Calculated properties

With HSE06 (relaxed in HSE06), we obtain for interstitial O in amorphous InGaZnO4 of low density (5.53 g/cm³) (at a site where it rests at charge 0 as a peroxide ion, with O bonded to Zn at 2.00 Å, In at 2.16 Å, and O bonded to Zn at 2.06 Å, Zn at 2.11 Å, In at 2.28 Å) (remark: a learned potential made the glass; not checked against measurements, and a related check on crystals missed; one site in one model; includes a lasting rearrangement of the glass) an effective electron correlation energy (U) of -0.85 eV. With HISS, we obtain for Ga-on-Si substitutional defect near the amorphous SiO₂/amorphous InGaZnO₄ heterointerface (a-SiO₂ side, 1.3 Å from interface 1, site with 4 O nearest neighbors) (remark: one site in one model; involves a charge at which the stack's own anions bond to each other; the same calculation in HSE06 missed its lab check) a U_eff = E(q+1) + E(q−1) − 2E(q) at q = 0 of -0.67 eV. With HISS, we obtain for an O vacancy near the interface of amorphous ZrO2 on amorphous SiO2 (3.0 Å into the amorphous ZrO2 from interface 2, at a site bonded to 4 Zr) (remark: one site in one model; a lower structure may be missing; the same calculation in HSE06 missed its lab check) a U_eff = E(q+1) + E(q−1) − 2E(q) at q = +1 of -0.83 eV. With r2SCAN meta-GGA, we obtain for the C interstitial near the Al₂O₃/4H-SiC(0001) interface (4.0 Å into a-Al₂O₃ from interface 2 (C-face 4H-SiC(000-1)/Al₂O₃), coordinated by 1 Al and 2 O in charge state +2, by 5 Al in charge state -4) (remark: one site in one model; includes a wider rearrangement of the stack; not converged with the cell's size; its depth differs with its charge; the same calculation in HSE06 missed its lab check) a U_eff = E(q+1) + E(q−1) − 2E(q) at q = 0 of 2.46 eV, a U_eff = E(q+1) + E(q−1) − 2E(q) at q = -1 of -1.16 eV and a U_eff = E(q+1) + E(q−1) − 2E(q) at q = -2 of 0.35 eV. Calculations on interstitial H near the Si₄O₅N₂/Si(001) interface (1.3 Å into Si, measured from interface 1, 1 N bonds (q = +1), 1 Si bonds (q = -1)) with r2SCAN meta-GGA (remark: one site in one model; its rebonding leaves an atom further out short of a bond; its depth differs with its charge; the same calculation in HSE06 missed its lab check) yield a U_eff = E(q+1) + E(q−1) − 2E(q) at q = 0 of -0.84 eV. Calculations on an Al vacancy in the near-interface region of SiO₂ on polar-face Al₀.₂₅Ga₀.₇₅N (IF 1, metal-face (0001) Al₀.₂₅Ga₀.₇₅N against SiO₂, depth 3.1 Å in Al₀.₂₅Ga₀.₇₅N, NN: 4 N) with r2SCAN meta-GGA (remark: one site in one model; the defect moves or rebonds away from this site; not converged with the cell's size; a broken-symmetry spin state; the same calculation in HSE06 missed its lab check) yield a U_eff = E(q+1) + E(q−1) − 2E(q) at q = +2 of -0.75 eV. Calculations on oxygen interstitial close to the amorphous La₂O₃/amorphous SiO₂ interface (distance to interface 1 = 1.8 Å, in a-La₂O₃, CN(La) = 4 at q = +2, CN(La) = 4 at q = -2) with TASK (remark: one site in one model; the defect moves or rebonds away from this site; not converged with the cell's size; its depth differs with its charge; the same calculation in HSE06 missed its lab check) yield a U_eff = E(q+1) + E(q−1) − 2E(q) at q = +1 of -0.83 eV. With HSE06 hybrid DFT, we obtain for V_P near the interface of pseudomorphic In₀.₅Ga₀.₅P on GaAs(001) (at a depth of 6.3 Å in the In₀.₅Ga₀.₅P from interface 1, with 2 Ga + 2 In as nearest neighbors) (remark: one site in one model; this method missed its lab check) a U_eff = E(q+1) + E(q−1) − 2E(q) at q = 0 of -0.01 eV and a U_eff = E(q+1) + E(q−1) − 2E(q) at q = -1 of 0.52 eV. With TASK, we obtain for Hf on Si's site near the interface of monoclinic HfO2(001) on amorphous SiO2 (a-SiO₂ side, 0.9 Å from interface 2, site with 4 O nearest neighbors) (remark: one site in one model; the same calculation in HSE06 missed its lab check) a U_eff = E(q+1) + E(q−1) − 2E(q) at q = -1 of 0.75 eV. With TASK, we obtain for a Si vacancy near the interface of SiO2 on Si0.75Ge0.25(110) strained to Si (2.6 Å into the Si0.75Ge0.25 from interface 2, at a site bonded to 2 Ge + 2 Si) (remark: one site in one model; includes a wider rearrangement of the stack; the same calculation in HSE06 missed its lab check) a U_eff = E(q+1) + E(q−1) − 2E(q) at q = -1 of 0.58 eV. Calculations on substitutional Hf at the Si site near the interface between SiO₂ and the polar faces of 4H-SiC (2.5 Å into the amorphous SiO2 from interface 2, the C face, (000-1), of 4H-SiC against SiO2, at a site bonded to 1 C + 3 O) with r2SCAN meta-GGA (remark: one site in one model; includes a wider rearrangement of the stack; its rebonding leaves an atom further out short of a bond; the same calculation in HSE06 missed its lab check) yield a U_eff = E(q+1) + E(q−1) − 2E(q) at q = 0 of -0.61 eV and a U_eff = E(q+1) + E(q−1) − 2E(q) at q = -1 of 1.44 eV. With HISS, we obtain for oxygen interstitial close to the amorphous Al₂O₃/amorphous InGaZnO₄ interface (amorphous InGaZnO₄ layer, 4.4 Å away from interface 1, bonded to 2 oxygen when the charge is +2, and to 2 gallium and 1 zinc when it is -2) (remark: one site in one model; the defect moves or rebonds away from this site; not converged with the cell's size; its depth differs with its charge; the same calculation in HSE06 missed its lab check) a U_eff = E(q+1) + E(q−1) − 2E(q) at q = 0 of 1.23 eV.